Crystal, Theory, Remark, Shortest adatom–Ru bond length at the saddle point of the hop with the lowest activation energy [Å], Height above the topmost atom of the clean surface at the saddle point of the lowest-barrier hop [Å], Bader charge at the saddle point of the lowest-barrier hop [e], "abs(μ_spin) on the adatom (Hirshfeld, easiest-hop saddle) [μB]"
a single Cu adatom on one layer of pseudomorphic Ru on Pt(111), DFT (PBEsol), the added element's arrangement is assumed, 2.39, 1.80, 0.07, 0.00
a single W adatom on Ru(0001) with Ag in a quarter of its top layer, DFT (PBEsol), the added element's arrangement is assumed, 2.15, 1.39, 0.50, 0.00